DFT results

formula & space group & functional & maximum ρλ over the transport axes [×10⁻¹⁶ Ω m²] \\
\hline
Sc2Rh3Ir3 intermetallic & Pmmm, orthorhombic & r2SCAN meta-GGA & 8.84 \\
Y5Ru4Cu intermetallic & P4/mmm, tetragonal & r2SCAN meta-GGA & 13.0 \\
yttrium iron boride (Y5Fe2B6) & R-3m, rhombohedral & r2SCAN meta-GGA & 78.4 \\
yttrium magnesium sulfide (Y4MgS5) & I4/m, tetragonal & r2SCAN meta-GGA & 24.8 \\